Computed values

PBEsol predicts that the (010) surface of Ga (Cmce) (11.5 Å film) has an average nearest-neighbor distance of 2.596 Å, a film thickness measured between the outermost atomic centers of 9.523 Å and a minimum distance between any two atoms of 2.550 Å.
PBE predicts that the (11-20) face of NbZr3C4 (#166) (t_film = 4.9 Å) has an average nearest-neighbor distance of 2.229 Å, a film thickness measured between the outermost atomic centers of 3.232 Å and a minimum distance between any two atoms of 2.151 Å.
r2SCAN+D3(BJ) gives a sheet of 3R-WS2 (R3m) (1 layer) an average nearest-neighbor distance of 2.407 Å, a z_max − z_min of the atomic positions of 3.124 Å and an a-axis length of 3.172 Å.
PBE gives the (100) face of Al2GaAs3 (#44) (t_film = 4.1 Å) an average nearest-neighbor distance of 2.423 Å, a film thickness measured between the outermost atomic centers of 2.522 Å and a minimum distance between any two atoms of 2.419 Å.
PBEsol predicts that a (100)-oriented film of sodium zinc antimonide (~11 Å thick, outermost Na replaced by K) has an average nearest-neighbor distance of 2.853 Å, a z_max − z_min of the atomic positions of 9.727 Å and a first-neighbor distance from a substitutional site to the film's host atoms of 3.493 Å.
PBEsol gives the (010) face of AlIn2As3 (#44) (t_film = 6.3 Å) an average nearest-neighbor distance of 2.540 Å, a film thickness measured between the outermost atomic centers of 4.533 Å and a minimum distance between any two atoms of 2.504 Å.
PBEsol predicts that the (100) face of AlIn2Sb2As (#44) (t_film = 4.4 Å) has an average nearest-neighbor distance of 2.560 Å, a film thickness measured between the outermost atomic centers of 2.951 Å and a minimum distance between any two atoms of 2.401 Å.
PBEsol gives the (110) face of SnHgPt (#216) (t_film = 11.3 Å) an average nearest-neighbor distance of 2.747 Å, a film thickness measured between the outermost atomic centers of 9.360 Å and a minimum distance between any two atoms of 2.703 Å.